First-principles data

Zn-Zr co-doped h-BN-like GaN (16.7% Zn, 16.7% Zr of cation sites), constrained to be planar, lattice-matched in plane to wurtzite (0001), biaxially strained by 0%, one SQS supercell (Ga32Zn8Zr8N48) by r2SCAN+rVV10 → effective coordination number of N 3.2, mean bond length of N 1.901 Å